Q: What does r²SCAN+U give for tetragonal MoRh<sub>2</sub>O<sub>6</sub> [P4<sub>2</sub>/mnm, no. 136]?
A: The incompressibility is 261 GPa.

Task: estimate the r²SCAN result for tetragonal Ru<sub>2</sub>WTa<sub>4</sub>Mg<sub>4</sub>Na [P4/mmm, no. 123].
Answer: incompressibility 74 GPa

Q: What does r²SCAN give for monoclinic NbCuO<sub>3</sub> [C2/m, no. 12]?
A: The formation energy per atom is -2.14 eV atom⁻¹.

Q: What does r²SCAN give for triclinic Ir<sub>8</sub>NiBa<sub>7</sub>F<sub>48</sub> [P1, no. 1]?
A: The formation energy per atom is -2.59 eV atom⁻¹.

Task: estimate the r²SCAN result for tetragonal SnMnFe<sub>2</sub> [P4/mmm, no. 123].
Answer: elastic shear modulus 43 GPa and Young's modulus E 111 GPa

Task: estimate the r²SCAN+rVV10 result for PbLa2Sb2Te3 [P4/nmm].
Answer: D<sub>calc</sub> 7.29 g/cm^3, E<sub>compound</sub> − E<sub>competing</sub> phases 21 meV atom⁻¹, cohesive energy 4.31 eV atom⁻¹ and DOS at the Fermi level 0.26 per eV per atom

Task: estimate the r²SCAN result for the (101) surface of LiSrCaMg2AlN4 [P21/m].
Answer: E<sub>surf</sub> 0.94 J m⁻²

Q: What does HSE06 give for monoclinic Zn<sub>6</sub>Ba<sub>5</sub>TlLi<sub>5</sub>K<sub>6</sub>GeF<sub>36</sub> [Cm, no. 8]?
A: The calculated energy gap is 5.29 eV.

Q: What does r²SCAN+U give for tetragonal MoCu<sub>2</sub>O<sub>6</sub> [P4<sub>2</sub>/mnm, no. 136]?
A: The atomic volume is 10.2 Å^3/atom.

Task: estimate the PBEsol result for orthorhombic AgCu<sub>5</sub>Ba<sub>4</sub> [Amm2, no. 38].
Answer: formation energy per atom 0.00 eV atom⁻¹

Task: estimate the r²SCAN result for TaPd2 [I4/mmm].
Answer: elastic shear modulus 63 GPa and Young's modulus E 174 GPa

Task: estimate the r²SCAN result for a (001) slab of monoclinic Ni<sub>3</sub>CoSi<sub>4</sub> [P2<sub>1</sub>/m, no. 11] (ISPIN = 1).
Answer: work function 4.59 eV

Task: estimate the r²SCAN result for cubic AlNi<sub>2</sub>Si<sub>3</sub> [Pn-3m, no. 224].
Answer: net magnetic moment μ 0.00 Bohr magnetons per atom

Q: What does r²SCAN give for trigonal InMg<sub>2</sub>AgO<sub>4</sub> [P-3m1, no. 164]?
A: The net magnetic moment μ is 0.00 Bohr magnetons per atom.

Task: estimate the r²SCAN+U result for a (010) slab of monoclinic Al<sub>2</sub>MnNiBe<sub>2</sub>O<sub>8</sub> [P2<sub>1</sub>/m, no. 11] (remark: may be polar).
Answer: E<sub>surf</sub> 2.17 J m⁻²

Task: estimate the r²SCAN result for orthorhombic Ga<sub>2</sub>Ir<sub>3</sub>Mn [Immm, no. 71].
Answer: atomic volume 13.9 Å^3/atom